compound, space group, system, method, remark, result
hexagonal NiBaO3, P6_3mc, "point defect Ag(Ni), 1 in 6", GGA-PBEsol, -, net spin moment of the cell 1 μB; largest spin moment on one atom 0.307 μB
hexagonal CuScGe, P-62m, "(10-10) facet, 11.1 Å film", vdW-DF, doubtful, work function 2.82 eV
hexagonal In3NiLa3Ge2, P-62m, "(10-10) facet, 6.5 Å film", GGA-PBEsol, -, surface energy 0.98 J/m²
YPtSn, P-62m, -, PET-OMat-S (machine-learned potential), -, elastic constant C44 60.38 GPa; Poisson's ratio (Hill average) 0.289; longitudinal speed of sound in a polycrystal 4.156 km/s; transverse speed of sound in a polycrystal 2.264 km/s; elastic Debye temperature 268.3 K
monoclinic GaCaLiN2, P2_1/c, "(010) facet, 3.4 Å film", HSE, -, electron affinity 2.28 eV
Na4CuAgCl6, Cmmm, -, GGA-PBEsol, -, theoretical band gap 1.00 eV
tetragonal AlHgCdCuSe4, I-4, -, MACE-MPA-0 (machine-learned potential), -, volume 26.1 Å³ per atom
orthorhombic WRuO5, Pmma, "neutral point defect Ru(W), 28-atom cell, from the pure elements", r²SCAN, doubtful, formation energy 5.72 eV
tetragonal UAsS, P4/nmm, "(100) facet, 5.7 Å film", r²SCAN, -, work function 3.96 eV
orthorhombic Mo3ZrS8, Imm2, "point defect P(S) (site 2 of 4), 1 in 16", r2SCAN+rVV10+SOC, -, density of states within about 0.4 eV of the Fermi level 0.321 states/eV per atom
trigonal Al2Co3Hf, P-3m1, "point defect Zn(Co) (next to 4 Al and 4 Hf), 1 in 18", r²SCAN, doubtful, density of states within about 0.4 eV of the Fermi level 0.361 states/eV per atom; spin polarisation near the Fermi level 30.20 %; net spin moment of the cell 6.229 μB; largest spin moment on one atom 1.091 μB
TiPtTe4, P-3m1, -, rVV10, -, density of states within about 0.4 eV of the Fermi level 0.581 states/eV per atom